First-principles data

HfBeAs (P63/mmc) was studied in r²SCAN, where its average volume per atom equals 14.7 A^3/atom.

ScNiAsH (P4/nmm) was studied in PBEsol, where its ratio of the largest to the smallest principal resistivity equals 1.46, its phonon contribution to the resistivity at room temperature along the best-conducting axis equals 17.33 μΩ·cm and its ρ(300 K) for 8 nm × 8 nm wire equals 29.0 μΩ·cm.

Within r²SCAN, Lu2IrGeTe (R3m) is found to have a root-mean-square band velocity at E_F of 4.44 10⁵ m/s and a plasma frequency anisotropy ω_p,mid/ω_p,min of 4.3.

Within r2SCAN+rVV10, KCo2As2 (I4/mmm) is found to have an average volume per atom of 18.7 A^3/atom.

Th2AgSi3 (P-6m2) was studied in r²SCAN, where its ΔE_f equals -0.62 eV/atom.

PbICl (P4/nmm) was studied in rev-vdW-DF2, where its average volume per atom equals 30.6 A^3/atom.

LaNi2B2C (I4/mmm) was studied in r²SCAN, where its net magnetization equals 0.00 μ_B/atom.

Y5IrTe4 (R-3m) was studied in r2SCAN+rVV10, where its density equals 6.78 g cm⁻³, its decomposition energy (negative if stable) equals 88 meV/atom, its cohesive energy of the solid equals 5.35 eV/atom and its total DOS at the Fermi energy equals 0.38 per eV per atom.

Within r²SCAN, GaOCl (Pca21) is found to have an electronic dielectric constant of 2.86.

Within r²SCAN, Bi2O2BrCl3 (Cm) is found to have a ΔE_f of -1.06 eV/atom.

LiSn6Te2 (P-3m1) was studied in PBEsol, where its ΔE_f equals -0.18 eV/atom.

Within r2SCAN+D4, LuSBr (Pbcn) is found to have an average volume per atom of 32.1 A^3/atom.